We ran PBEsol on r2SCAN+rVV10 geometries on a free-standing (110) film of 4 cation layers cut from tetragonal (P42/nmc) Hf0.5Zr0.5O2 (indexed on a 3.6 × 3.6 × 5.2 Å cell, Hf and Zr in alternate planes, bare, held to its symmetry) (remark: not checked against measurements) and found that its polymorph energy of the bulk from which the slab was cut, measured from the monoclinic (P21/c) bulk is 106.6 meV per cation.